Crystal, Space group, Case, Theory, Remark, Result
Hg4TaF6, "P-1, No. 2", -, "a learned potential, on a structure that the potential relaxed and DFT didn't", -, "MLIP-relaxed volume (no DFT relaxation) 20.02 A^3/atom; ΔE_f with both energy and relaxation from an ML potential instead of DFT -2.074 eV per atom; ML-potential decomposition energy (negative if stable, structure relaxed by the potential and not by DFT) 23 meV atom⁻¹"
CrGe2, "I4/mmm, No. 139", non-spin-polarized, r2SCAN, -, mass per unit volume 8.02 g/cm^3; cohesive energy (E_coh) 3.54 eV per atom; D(E_F) 0.075 per eV per atom
TiTc2Sb, "Fm-3m, No. 225", -, PBEsol, -, magnetic moment 0.00 μB per atom
Y4AsS3, "I4/mmm, No. 139", -, r2SCAN, -, "minimum principal-axis plasma energy ħω_p,min 5.36 eV; ratio of the second-largest to the largest principal plasma energy 1; solar-weighted absorptance of a planar surface 34 %; luminous transmittance in daylight (200 nm film) 3 %; −ε_1/ε_2 at 555 nm 0.55; optical reflectance for 555 nm light 33 %"
MgCoAlO4, "P4122, No. 91", -, r²SCAN+U, -, mass per unit volume 4.38 g/cm^3; energy relative to competing phases -5 meV atom⁻¹
ordered ZnGa0.5Al1.5, "P-3m1, No. 164", -, r2SCAN, -, ⟨ε_2^inter⟩ (λ = 800–2500 nm) 70.3; ⟨σ_abs⟩/V over the 700–1350 nm band for a small sphere in H₂O 1.0 μm² per μm³; ⟨σ_abs⟩/V over the 400–700 nm band for a small sphere in H₂O 2.8 μm² per μm³
CaMo2O4, Pnma, temperature: 300, "Boltzmann equation in PET-OMat, on a structure that the potential relaxed and DFT didn't", -, "coherence fraction κ_C/κ_L at 300 K (MLIP, BTE) 6.75 %; τ_4ph⁻¹/τ_tot⁻¹ for heat-carrying phonons at T = 300 K (machine-learned potential, Boltzmann equation) 17.8 %; MLIP-BTE mean free path Λ_50 at 50% thermal conductivity accumulation at 300 K 16.5 nm; MLIP lattice thermal conductivity in the a direction at 300 K from the phonon BTE 3.15 W/(m K); lattice contribution to the thermal conductivity along b at 300 K (Boltzmann transport, ML interatomic potential) 12.02 W/(m K); MLIP-based BTE lattice thermal conductivity along c at 300 K 4.86 W/(m K)"
Rh2B, P42/mnm, -, HSE06, -, heat of formation -0.27 eV per atom
LuBO3, R-3c, -, "PBE0, of the electrons alone, at long wavelengths", -, Δn 0.022; index of refraction (n) 1.694
FeCr2Te4, "C2/m, No. 12", -, r2SCAN, -, maximum local magnetic moment 3.28 μ_B; saturation magnetization 0.67 T; magnitude of the spin polarisation P at the Fermi energy 36 %; energy of the lowest non-ferromagnetic order relative to the ferromagnetic state 15 meV per magnetic atom
Ga3AsS3, "Cm, No. 8", (20-1) surface, r²SCAN+rVV10, may be polar, E_surf 0.77 J/m^2
NiRhIn2, "Fm-3m, No. 225", -, PBEsol, -, modulus of rigidity (G) 30 GPa; tensile modulus 84 GPa